First-principles data

ceria (CeO2) in Fm-3m, neutral O interstitial, 24-atom cell, Ce-rich by r2SCAN (remark: doubtful: it includes the strain energy of another functional's geometry) -> defect formation energy 7.66 eV
tetragonal ordered Ta₀.₇₅Nb₀.₂₅C in P4/mmm, no. 123, neutral V_Ta center (site 2 of 2), 32-atom cell, from the pure elements by LDA (remark: doubtful: it includes the strain energy of another functional's geometry) -> defect formation energy 5.04 eV
cubic Si₄GeC₃ in P4̄3m, no. 215, neutral V_Ge center, 32-atom cell, from the pure elements by SCAN (remark: doubtful: it includes the strain energy of another functional's geometry) -> defect formation energy 1.35 eV
Sb2SeTe2, neutral Sb vacancy (next to 6 Te) in a sheet, 35-atom cell, from the pure elements by MACE-MPA-0 (machine-learned potential) -> defect formation energy 0.97 eV
monoclinic ordered YSc₁.₅In₀.₅N₃ in Pm, no. 6, neutral V_Y center (site 1 of 2), 36-atom cell, from the pure elements by MACE-MPA-0 (machine-learned potential) -> defect formation energy 7.17 eV
β-Si3N4 in P63/m, neutral N vacancy (site 1 of 2), 28-atom cell, N-rich by LDA (remark: doubtful: it includes the strain energy of another functional's geometry) -> defect formation energy 6.50 eV
tetragonal ordered Zr₀.₇₅Ti₀.₂₅O₂ in I4̄2m, no. 121, neutral Zrᵢ center, 24-atom cell, from the pure elements by SCAN (remark: doubtful: it includes the strain energy of another functional's geometry) -> defect formation energy 2.54 eV
tetragonal ordered Sn₀.₂₅Si₀.₇₅ in P4̄m2, no. 115, neutral Si_Sn center, 32-atom cell, Si-rich by PBEsol (remark: doubtful: it includes the strain energy of another functional's geometry) -> defect formation energy 0.31 eV
In5P2As2Sb in Cm, neutral In vacancy (site 5 of 5), 30-atom cell, from the pure elements by LDA -> defect formation energy 1.65 eV
trigonal ordered Hg₀.₅Mg₀.₅S in P3m1, no. 156, neutral Hg_Mg center, 36-atom cell, from the pure elements by PBE -> defect formation energy 2.61 eV
rhombohedral ordered Cd₀.₅Zn₀.₅Te in R3m, no. 160, neutral V_Zn center, 28-atom cell, from the pure elements by LDA (remark: doubtful: it includes the strain energy of another functional's geometry) -> defect formation energy 2.27 eV
4H-Ge in P6₃/mmc, no. 194, neutral V_Ge center (site 2 of 2), under -3% of biaxial strain in the (0001) plane, 32-atom cell, from the pure elements by Tersoff (force field) -> defect formation energy 3.64 eV
tetragonal CsBr (cesium bromide) in I4/mmm, no. 139, neutral Hᵢ center, under -1.5% of biaxial strain in the (001) plane, 32-atom cell, Br-rich by MACE-MPA-0+D3(BJ) (machine-learned potential) -> defect formation energy 1.54 eV
tetragonal ordered Sn₀.₂Si₀.₈C in I4̄m2, no. 119, neutral Snᵢ center, 50-atom cell, from the pure elements by PBEsol -> defect formation energy 10.87 eV
monoclinic ordered Mg₂Hf₀.₅Ti₀.₅O₄ in C2/m, no. 12, neutral V_O center (next to 1 Hf and 3 Mg), 28-atom cell, from the pure elements by SevenNet-l3i5 (machine-learned potential) -> defect formation energy 7.08 eV
delta-Pd₂Al₃ in P3̄m1, no. 164, neutral Oᵢ center, 30-atom cell, Pd-rich by PBEsol -> defect formation energy -1.84 eV
trigonal TiSnS₃Se in P3m1, no. 156, neutral Sn_Ti center, 24-atom cell, from the pure elements by PET-OMat-S (machine-learned potential) (remark: doubtful: it includes the strain energy of another functional's geometry) -> defect formation energy 3.23 eV
orthorhombic ordered Hf₀.₅Zr₀.₅O₂ in Pmmn, no. 59, neutral V_Hf center, 48-atom cell, from the pure elements by PBEsol -> defect formation energy 17.21 eV
ZrTiN2O in Cc, neutral N vacancy (site 1 of 2), 30-atom cell, from the pure elements by PBE -> defect formation energy 3.16 eV
9R-ZnS, neutral V_S center (site 1 of 3), 24-atom cell, S-rich by r2SCAN (remark: doubtful: it includes the strain energy of another functional's geometry) -> defect formation energy 4.28 eV
rhombohedral RbO₃Cl in R3m, no. 160, neutral V_Rb center, 35-atom cell, from the pure elements by AM05 (remark: doubtful: it includes the strain energy of another functional's geometry) -> defect formation energy 4.87 eV
HfZrSi2 in Pmn21, neutral Zr vacancy, 32-atom cell, from the pure elements by PBEsol -> defect formation energy 4.12 eV
trigonal NbWS₃Te in P3m1, no. 156, neutral W_Nb center, under +0.8% of biaxial strain in the (0001) plane (on the ordered crystal's own axes), 24-atom cell, from the pure elements by SevenNet-l3i5 (machine-learned potential) (remark: doubtful: it includes the strain energy of another functional's geometry) -> defect formation energy 0.72 eV
monoclinic SrWO₄ (strontium tungsten oxide) in C2/c, no. 15, neutral Oᵢ center, 24-atom cell, from the pure elements by PBEsol (remark: doubtful: it relaxed to a cell whose proportions differ from the given one's by over 8%) -> defect formation energy 1.19 eV